Calculated properties

We ran r2SCAN+rVV10 on a free-standing (001) slab of monoclinic (P21/c) HfO2 with 6 cation layers (with 1 adsorbed NH3 per face in a 26 Å² surface unit cell) (remark: the same calculation in HSE06 missed its lab check; sensitive to the arrangement of H; the k-mesh can miss a band edge) and found that its ionisation potential from the bulk valence band maximum at the higher-vacuum-level face is 6.52 eV and its ionization energy from the bulk VBM at the surface with the lower vacuum level is 6.34 eV.
We ran r2SCAN meta-GGA on the (P_Si + V_Si) complex in HfSiO4 in I41/amd, tetragonal (most favourable atomic arrangement for each defect charge) (remark: the supercell may bias an open shell's anisotropy; not checked against measurements) and found that its biaxial strain coefficient of the formation energy, (001) plane, tensile strain positive, charge state q = 0 is -103 meV/%, its lowest slope of formation energy vs. tensile strain among defect orientations, uniaxial stress along [100], charge 0 is -55 meV/% and its strain derivative of the defect formation energy for uniaxial stress along [100] (tensile strain positive), charge state 0, maximum over defect orientations is -43 meV/%.
When gaseous Si2Cl6 (name: hexachlorodisilane (HCDS)) is calculated with ωB97X-D3(BJ), the ZPVE is 0.342 eV, the lowest harmonic vibrational frequency is 21 cm-1 and the highest harmonic vibrational frequency is 657 cm-1.
We ran rev-vdW-DF2 on r2SCAN+rVV10 geometries on individual Ta atom on a free-standing 1H-WSe2 membrane with a single-atom W vacancy (remark: the same calculation in r2SCAN+rVV10 missed its lab check) and found that its depth of the deepest binding site below the free-atom energy (positive if bound) is 14.05 eV and its energy at the most stable site relative to an adatom on the pristine sheet is -12.23 eV.